Calculated properties

Calculations on an In atom (bonded to 5 O; to 6 O without the defect; 2.13 Å from the defect) at an O vacancy (charge +2; the missing O was bonded to 3 In; nearest metals In at 2.1 Å, In at 2.2 Å, In at 2.5 Å, In at 3.4 Å and In at 3.8 Å) in amorphous In2O3 with r2SCAN (remark: such values missed their lab check, which had only other elements; a learned potential made the glass) yield a quadrupole coupling C_Q of ¹¹⁵In of 190 MHz and a field-gradient asymmetry η of 0.49.
Calculations on an In atom (bonded to 6 O at 2.11 to 2.27 Å) in non-crystalline In–Ga–Zn oxide with [In]:[Ga]:[Zn] = 4:1:1 (quenched, defect-free, sample ID 5) with HSE06 on r²SCAN geometries (remark: such values missed their lab check, which had only other elements; a learned potential made the glass; the sign means little, as η is near 1) yield a quadrupole coupling C_Q of ¹¹⁵In of 140 MHz.
With r2SCAN, we obtain for an In atom (bonded to 5 O; 3.51 Å from the defect) at interstitial H (charge -1; as a hydroxyl; nearest metals Zn at 2.1 Å, Zn at 2.4 Å, In at 2.7 Å, In at 2.8 Å and In at 2.9 Å) in non-crystalline In-Zn oxide of metal composition In:Zn = 2:1 (remark: such values missed their lab check, which had only other elements; a learned potential made the glass; it may ionize in a larger cell; metals trap two of the electrons, and in HSE06 such forms are almost never as stable as charge +1) a quadrupole coupling C_Q of ¹¹⁵In of 211 MHz and a field-gradient asymmetry η of 0.88.
Calculations on an In atom (bonded to 5 O at 2.05 to 2.22 Å) in amorphous In-Zn oxide (In:Zn = 5:1) (defect-free, quenched sample 7) with r2SCAN (remark: such values missed their lab check, which had only other elements; a learned potential made the glass) yield a quadrupole coupling C_Q of ¹¹⁵In of -211 MHz and a field-gradient asymmetry η of 0.80.